{"formula": "(11-20)-oriented Pb4SnS5 surface", "sg": "R-3m, no. 166", "case": "6.3 Å thick layer", "xc": "DFT (PBE)", "mean NN distance [Å]": 2.686, "film thickness (nucleus to nucleus) [Å]": 4.258, "closest atom–atom distance [Å]": 2.531}
{"formula": "SrAl2Si2", "sg": "P-3m1", "case": "(11-20) surface, 6.3 Å film", "xc": "DFT (PBE)", "mean NN distance [Å]": 2.623, "film thickness (nucleus to nucleus) [Å]": 4.530, "closest atom–atom distance [Å]": 2.458}
{"formula": "GaAlO3", "sg": "R3m, no. 160", "case": "sheet, 2-layer", "xc": "rev-vdW-DF2", "mean NN distance [Å]": 1.835, "out-of-plane distance between the outermost atoms [Å]": 11.35, "average layer-to-layer distance [Å]": 6.933}
{"formula": "HfCoNiSi2", "sg": "I-4m2", "case": "(100) surface, 5.5 Å film", "xc": "DFT (PBEsol)", "mean NN distance [Å]": 2.311, "film thickness (nucleus to nucleus) [Å]": 4.135, "closest atom–atom distance [Å]": 2.166}
{"formula": "(0 0 1)-oriented rock-salt scandium nitride surface", "case": "13.6 Å thick layer", "xc": "DFT (PBE)", "mean NN distance [Å]": 2.216, "film thickness (nucleus to nucleus) [Å]": 11.20, "closest atom–atom distance [Å]": 2.185}
{"formula": "FeSb", "sg": "P63/mmc", "case": "(11-20) surface, 8.0 Å film", "xc": "DFT (PBE)", "mean NN distance [Å]": 2.560, "film thickness (nucleus to nucleus) [Å]": 6.178, "closest atom–atom distance [Å]": 2.504}
{"formula": "(11-20)-oriented GaBAsSb surface", "sg": "R3m, no. 160", "case": "7.7 Å thick layer", "xc": "DFT (PBEsol)", "mean NN distance [Å]": 2.188, "film thickness (nucleus to nucleus) [Å]": 6.593, "closest atom–atom distance [Å]": 2.009}
{"formula": "tetragonal iron telluride", "sg": "P4/nmm, no. 129", "case": "sheet, 4-layer", "xc": "rev-vdW-DF2", "mean NN distance [Å]": 2.561, "out-of-plane distance between the outermost atoms [Å]": 23.28, "average layer-to-layer distance [Å]": 6.534}